clean Ru(0001) vs. amorphous SiO2 with 4.1 OH/nm², initial uptake of RuO4 after the inhibitor (dimethylamino)trimethylsilane (100 Pa; a full layer wherever it stays), precursor at 10 Pa | transition-state theory on optB88-vdW//r2SCAN+rVV10 (no better than guessing on published processes) (remark: r2SCAN+rVV10 missed its lab check on sticking probabilities; first steps on ideal surfaces, not a film's selectivity; one patch of a glass that a learned potential made; the slab has a lower form; this approach missed its lab check on selectivity; uptake on Ru(0001) may be too high; uptake on SiO2 may be too high) | log10 of the uptake selectivity for Ru(0001) over SiO2 (ratio of rates) at 150 °C 12.8 | log10 of the uptake selectivity for Ru(0001) over SiO2 (ratio of rates) at 250 °C 11.5